NOP (space group P$\bar{4}$) by DFT-PBEsol => energy relative to the I212121 structure 100.2 meV/atom